Computed values

r2SCAN meta-GGA predicts that rhombohedral CuPd₂Ni (R3̄m, rhombohedral) has a site moments (Ni) of 1.07 μB and a site moments (Pd) of 0.17 μB.
r2SCAN meta-GGA predicts that rhombohedral IrCo₇MnZr₃ (R3m, rhombohedral) has a mean Bader charge (Zr) of 1.50 e, a mean Bader charge (Mn) of 0.57 e, a mean Bader charge (Co) of -0.51 e and a mean Bader charge (Ir) of -1.51 e.
r2SCAN meta-GGA predicts that hexagonal AuSc₄C₂P (P6̄m2, hexagonal) has an absorption of a small sphere in water (400 to 700 nm) of 15 μm²/μm³ and an absorption of a small sphere in water (700 to 1350 nm) of 5.3 μm²/μm³.
r²SCAN+rVV10 gives triclinic C₁₉H₁₅NO₂S (P1̄, triclinic) a formation energy of -0.08 eV/atom.
r²SCAN+rVV10 shifted to the HSE06 gap gives orthorhombic lanthanum diselenide (Pma2, orthorhombic) a refractive index at long wavelengths of 3.51, an electronic permittivity of 12.3, a refractive index at 589 nm of 3.43, a birefringence at long wavelengths of 1.226, a birefringence at 589 nm of 0.788 and an onset of direct absorption at 1 per μm of 1.55 eV.
r²SCAN+rVV10 gives monoclinic GaAuTe₄ (C2/m, monoclinic) a density of 8.05 g/cm³.
r2SCAN meta-GGA gives the 119Sn Mössbauer spectrum of Mg8Ga3Sn3 (P-1) a mean isomer shift against CaSnO3 or SnO2 of 2.29 mm/s.
r2SCAN meta-GGA gives Hg (R-3m) an electrons per atom (filled shells, Hg 5d) of 10 and a band centre from the Fermi level (filled shells, Hg 5d) of -7.15 eV.
r²SCAN+rVV10 predicts that orthorhombic GaSr₂SbSe₅ (Cmc2₁, orthorhombic) has a hole mass (along a) of 0.39 m_e, a hole mass (along c) of 0.58 m_e and a hole mass (along b) of 0.96 m_e.
r²SCAN with spin–orbit coupling gives chalcopyrite magnesium silicon phosphide a valence spin splitting of 0.00 meV and a conduction spin splitting of 0.00 meV.
r²SCAN+rVV10 gives La4Se3S (Pm-3m) a formation energy of -2.31 eV/atom.
r2SCAN meta-GGA predicts that tetragonal Ir₂Mg₂SrB (P4/mmm, tetragonal) (remark: metallic, and in good metals electrons carry most of the heat) has a bulk over shear modulus of 1.49, a longitudinal sound speed of 4.71 km/s, a transverse sound speed of 2.80 km/s, a mean sound speed of 3.10 km/s, a Debye temperature of 348 K and a minimum lattice thermal conductivity of 0.82 W/(m K).
r2SCAN meta-GGA gives monoclinic Y₄PNSe₂ (P2/m, monoclinic) an interband ε2 (3 eV) of 5.0 and an interband ε2 (5 eV) of 7.7.
r²SCAN+rVV10 gives triclinic C₁₀H₉NO₃ (P1̄, triclinic) an electrons per atom (filled shells, N 2p) of 3.7 and a band centre from the valence band top (filled shells, N 2p) of -4.55 eV.
r2SCAN meta-GGA gives La2(SeO3)3 (P-1) a theoretical least direct gap of 4.51 eV.
r²SCAN+rVV10 gives rhombohedral InPd₃Sb₈ (R3̄, rhombohedral) a reflectance (450 nm) of 63 %, a reflectance (550 nm) of 62 %, a reflectance (633 nm) of 61 % and a reflectance (650 nm) of 60 %.